First-principles data

zinc-blende SiGe [F-43m], Mn on the Si site, an ordered alloy, charge +1, spin 1, about Td symmetry, nucleus: Mn with 4 Ge at 2.51 Å, part of the defect and with the most spin
functional: DFT-HSE06
remark: transition-metal guests' couplings missed their lab check; may be spin-contaminated; the orbital term is left out, and may be large
principal ⁵⁵Mn hyperfine value (smallest in size): -65.0 MHz
principal ⁵⁵Mn hyperfine value (middle in size): -65.0 MHz
principal ⁵⁵Mn hyperfine value (largest in size): -65.0 MHz
core-polarization part of the isotropic ⁵⁵Mn hyperfine coupling: -518 MHz

wurtzite GaN [P6_3mc], Mn–H complex (Mn_Ga–H_i), charge +1, spin 2, about Cs symmetry, nucleus: Mn with 4 N at 1.89 to 2.43 Å, 1 H at 1.94 Å and 2 Ga at 2.72 Å, part of the defect and with the most spin
functional: DFT-HSE06
remark: transition-metal guests' couplings missed their lab check; the orbital term is left out, and may be large
principal ⁵⁵Mn hyperfine value (smallest in size): -0.17 MHz
principal ⁵⁵Mn hyperfine value (middle in size): 8.40 MHz
principal ⁵⁵Mn hyperfine value (largest in size): 67.5 MHz
core-polarization part of the isotropic ⁵⁵Mn hyperfine coupling: -228 MHz

monoclinic ZrO2 [P2_1/c], Mn on the Zr site, charge +2, spin 1/2, about C1 symmetry, nucleus: Mn with 6 O at 1.84 to 2.00 Å, part of the defect and with the most spin
functional: DFT-HSE06
remark: transition-metal guests' couplings missed their lab check; the ground state is unsure; may be spin-contaminated; the orbital term is left out, and may be large
principal ⁵⁵Mn hyperfine value (smallest in size): -303 MHz
principal ⁵⁵Mn hyperfine value (middle in size): -347 MHz
principal ⁵⁵Mn hyperfine value (largest in size): -360 MHz
core-polarization part of the isotropic ⁵⁵Mn hyperfine coupling: -777 MHz